First-principles data

DFT (PBEsol) run on Pd₃InSn₂ (P6̄m2, no. 187) (remark: doubtful) finished: energy per atom referenced to the P6/mmm-ordered phase with 60% unlike pairs = 47.80 meV per atom